First-principles data

r²SCAN+rVV10 run on Pb2CuO2IBr [Cm] finished: energy of formation = -0.97 eV/atom
DFT-r2SCAN run on BaLuSi4N7 [P63mc] finished: energy of formation = -1.49 eV/atom
r²SCAN+rVV10 run on Nb3SeBr4Cl3 [P3m1] finished: energy of formation = -1.36 eV/atom
DFT-r2SCAN run on Pr2Ni2In [P4/mbm] finished: energy of formation = -0.41 eV/atom